With HSE, we obtain for a Si dangling bond (backed by three Si) near the interface of HfO2 on Si(001) (0.7 Å into the Si from interface 2, the lower (001) face of Si against HfO2, total charge 0, reaction: Si-H + H′2 → Si-H′ + HH′) (remark: one path at one site in one model; this method missed its lab check) an energy of the initial state relative to the neutral passivated site alone and H2 in the gas of 0.12 eV, an energy of the transition state relative to the neutral passivated site alone and H2 in the gas of 1.87 eV and an energy of the final state relative to the neutral passivated site alone and H2 in the gas of 0.45 eV. Calculations on Si• with Ge, O and Si back bonds near the interface of HfO2/SiO2 on Si0.5Ge0.5(001) coherently strained to Si (0.4 Å into the Si0.5Ge0.5 from interface 4, the lower (001) face of Si0.5Ge0.5 against SiO2, total charge 0, reaction: Si-H + H′2 → Si-H′ + HH′) with RPBE (remark: one path at one site in one model; the same calculation in HSE06 missed its lab check) yield an energy of the initial state relative to the neutral passivated site alone and H2 in the gas of 0.10 eV and an energy of the transition state relative to the neutral passivated site alone and H2 in the gas of 2.39 eV. Calculations on an N dangling bond (backed by two Ga and one Al) near the interface of Si3N4 on the polar faces of Al0.25Ga0.75N (0.8 Å into the Al0.25Ga0.75N from interface 2, the N face, (000-1), of Al0.25Ga0.75N against Si3N4, total charge 0, reaction: N-H + H′2 → N-H′ + HH′) with RPBE (remark: one path at one site in one model; not checked against measurements) yield an energy of the initial state relative to the neutral passivated site alone and H2 in the gas of 0.51 eV and an energy of the final state relative to the neutral passivated site alone and H2 in the gas of 0.51 eV. With HSE, we obtain for an N dangling bond (backed by three Ga) near the interface of SiO2 on the polar faces of Al0.25Ga0.75N (0.9 Å into the Al0.25Ga0.75N from interface 2, the N face, (000-1), of Al0.25Ga0.75N against SiO2, total charge 0, reaction: N-H + H′2 → N-H′ + HH′) (remark: one path at one site in one model; not checked against measurements) an energy of the initial state relative to the neutral passivated site alone and H2 in the gas of 0.02 eV, an energy of the transition state relative to the neutral passivated site alone and H2 in the gas of 2.54 eV and an energy of the final state relative to the neutral passivated site alone and H2 in the gas of 0.02 eV.